Formula & Space group & Theory & E$_{mix}$ (ref. RhAl and RhGa, both P213) [meV/atom] \\
\hline
ordered RhAl$_{0.5}$Ga$_{0.5}$ & P2$_1$, No. 4 & PET-OMAD-S+D3(BJ) (machine-learned potential) & 0.286 \\